FeSeS in P213 | DFT (r2SCAN) | bulk modulus B 138 GPa
TiNbTe4 in P2/m, No. 10 | r2SCAN+rVV10 | bulk modulus B 33 GPa
Sc2IrGa3 in P63/mmc, No. 194 | DFT (r2SCAN) | bulk modulus B 133 GPa
CrVMo2O6 in R3 | r2SCAN+U | bulk modulus B 209 GPa
C20H28MgNa2O26 in C2/m, No. 12 | r2SCAN+rVV10 | bulk modulus B 23 GPa
Ba6Ga5N in R-3c, No. 167 | DFT (r2SCAN) | bulk modulus B 30 GPa
SrCaAuSi3 in Fmmm, No. 69 | DFT (r2SCAN) | bulk modulus B 73 GPa
Ca5Mg4In in P4/mmm, No. 123 | DFT (r2SCAN) | bulk modulus B 29 GPa
Ba2MgGa3Al4 in P-4m2, No. 115 | DFT (r2SCAN) | bulk modulus B 51 GPa
K6Na14ZnTl18 in Pm-3, No. 200 | DFT (r2SCAN) | bulk modulus B 19 GPa
PbO2 in Pnma | DFT (r2SCAN) | bulk modulus B 111 GPa [expt.: bulk modulus 225 GPa (PbCl2 type)]
Y2MgNi4Ge3 in P-4m2, No. 115 | DFT (r2SCAN) | bulk modulus B 120 GPa
Hf2VTe4 in C2/m | r2SCAN+rVV10 | bulk modulus B 61 GPa
BaAg2InGa in Imm2, No. 44 | DFT (r2SCAN) | bulk modulus B 52 GPa
Rb3AgSe2 in R-3c, No. 167 | r2SCAN+rVV10 | bulk modulus B 18 GPa
SrNi5P3 in Cmcm, No. 63 | DFT (r2SCAN) | bulk modulus B 155 GPa